First-principles data

PtCd₂Ag₂ (Cm); SOGGA (remark: doubtful: it includes the strain energy of another functional's geometry); energy relative to the composition-weighted average of PtAg₄ and PtCd₄ in their I4/m forms -58.46 meV atom⁻¹
PtCdAg₃ (Cm); RPA@r2SCAN; energy relative to the composition-weighted average of PtAg₄ and PtCd₄ in their I4/m forms -58.23 meV atom⁻¹